B3LYP-D4/C-PCM with no outer waters gives aqueous-phase [Ni(NH₃)₂(OH)(H₂O)₃]+ (octahedral, triplet) a bond length from Ni to ammonia of 2.087 Å, a bond length from Ni to hydroxide of 2.029 Å, a shortest bond length from Ni to water of 2.157 Å and a longest bond length from Ni to water of 2.257 Å.